First-principles data

We ran rev-vdW-DF2 on c-boron nitride and found that its energy relative to the P63/mmc structure is -2.98 meV/atom. When Sc2TeSe (R3m) is calculated with HSE06 hybrid DFT (remark: doubtful: it includes the strain energy of another functional's geometry), the energy relative to the P63/mmc structure is 28.74 meV/atom.